Computed values

According to HSE06 on r2SCAN geometries, a Ga atom (bonded to 4 O; 3.28 Å from the defect) at interstitial H (charge -1; as H on metal; nearest metals Zn at 1.7 Å, Zn at 1.9 Å, Ga at 2.4 Å, Ga at 3.2 Å and Zn at 3.3 Å) in amorphous Ga-Zn oxide (Ga:Zn = 1:1) (remark: such values missed their lab check; a learned potential made the glass; usually not the lowest form at this charge) has a ⁷¹Ga quadrupolar coupling constant C_Q of 18.4 MHz.
At the DFT (r2SCAN) level, an O atom (bonded to 1 Ga and 3 Zn; 3.28 Å from the defect) at an O vacancy holding one H (charge +1; as H on metal; the missing O was bonded to 1 Ga and 3 Zn; nearest metals Zn at 1.7 Å, Zn at 1.9 Å, Zn at 2.2 Å, Ga at 2.9 Å and Zn at 2.9 Å) in a-InGaZnO (In:Ga:Zn = 1:3:6) (remark: such values missed their lab check; a learned potential made the glass) shows a ¹⁷O quadrupole coupling constant (C_Q) of -2.89 MHz and an EFG asymmetry parameter η of 0.59.
According to TASK, Al1 Pd1 (space group P213) (remark: not checked against measurements) has a G/A (ballistic) across (001) of 0.407 ×10¹⁵ S/m², a G/A (ballistic) across (110) of 0.397 ×10¹⁵ S/m², a G/A (ballistic) across (111) of 0.411 ×10¹⁵ S/m² and a mean ballistic G/A, averaged over all planes of 0.406 ×10¹⁵ S/m².
According to rev-vdW-DF2, Rh(acac)(CO)2 adsorbed on Rh(111) precovered with 10.2 O per nm² (1.57 nm² cell, acac: acetylacetonate) (remark: this method missed its lab check on clean surfaces; it binds differently on the clean surface) has an adsorption energy penalty vs. the clean surface (positive = weaker binding) of 2.18 eV.
According to hybrid DFT (HSE06), Se on O's site in InGaZnO4 (space group P2/m) (Ga and Zn ordered in rows, charge +1, spin 1/2, on the O site with 2 Ga and 2 Zn at a mean 2.03 Å, about Cs symmetry, nucleus: O with 1 Ga at 1.86 Å and 2 Zn at 1.97 to 1.99 Å, 2.83 Å from the atom with the most spin, mean of 2 alike) (remark: this charge is never the stable one) has a principal component of A(¹⁷O) with the smallest absolute value of -21.7 MHz, a ¹⁷O principal hyperfine coupling constant (middle by magnitude) of -21.9 MHz, an oxygen-17 hyperfine interaction tensor eigenvalue farthest from zero of -68.2 MHz and a core-polarisation term of the isotropic ¹⁷O HFCC of 12.7 MHz.
At the harmonic transition-state theory on optB88-vdW//rev-vdW-DF2 level, the step in which adsorbed MoOCl3 and adsorbed Zn react to give adsorbed MoOCl2 and adsorbed ZnCl on Mo(110) (remark: the same calculation in rev-vdW-DF2 missed its lab check on barriers; only an estimate, as no saddle converged) shows a base-10 logarithm of the per-site forward rate constant in s⁻¹ at 200 °C and unit coverages of 5.8, a base-10 logarithm of the per-site forward rate constant in s⁻¹ at 300 °C and unit coverages of 7.1, a base-10 logarithm of the per-site forward rate constant in s⁻¹ at 400 °C and unit coverages of 7.9 and a log10(k_rev/s⁻¹) at 300 °C, per site at unit coverages of 8.2.
According to r2SCAN+rVV10, the reaction OH* + aniline → NHPh* + H2O on amorphous Si2N2O with 1.7 NH2, 3.4 OH and 3.4 NH per nm² (1.18 nm² cell) (remark: this method missed its lab check on barriers; its edge-sharing tetrahedra may be unusually reactive; one patch of a glass that a learned potential made; the slab has a lower form) has an activation barrier from the adsorbed state of 1.77 eV and an ETS − E(separated reactants) of 0.93 eV.
According to r2SCAN+rVV10 on rescaled rev-vdW-DF2 geometries, W in place of one Ni atom 1.7 Å below the Ni/Si-terminated NiSi(111) surface (axes b < a < c) (remark: the same calculation in rev-vdW-DF2 missed its lab check on pure metals) has a substitution energy ΔE_sub (W source: solid W, Ni sink: bulk ferromagnetic Ni) of 1.95 eV and an energy change on moving the impurity to this site from an equivalent site 4.0 Å below the surface of -0.08 eV.